Calculated properties

Q: What does rev-vdW-DF2//r2SCAN+rVV10 give for the reaction Si-H* + SiMe3(NMe2) → Si-SiMe3* + HNMe2 (ligand exchange on a hydrogen-ended surface) on Si(100)-(2×1), with one H on each dimer atom (1.18 nm² cell) (remark: not checked against measurements)?
A: The energy of adsorption before reaction, with negative values for bound states is -0.45 eV, the energy of the separated products relative to the separated reactants is 0.04 eV, the E(adsorbed products) − E(separated reactants), before desorption is -0.25 eV and the energy required to desorb the gaseous product is 0.29 eV.

Q: What does HSE06-D3(BJ)//r2SCAN+rVV10 with a ωB97M-V cluster correction give for the etch step (*O)3Si(CH3) + HCl(g) → (*O)2SiCl(CH3) + *OH (HCl breaking the Si-O back bond) on a-SiO2 surface at a coverage of 4.1 Si-CH3 nm⁻² (Si site with initial Si-O bond lengths of 1.62, 1.64 and 1.67 Å and Si-C of 1.85 Å, cleavage of the 1.62 Å bond, 1.45 nm² surface cell) (remark: not checked against measurements; one patch of a glass that a learned potential made; one site of one small amorphous model)?
A: The energy change on adsorption of the intact reactant (negative if bound) is -0.30 eV.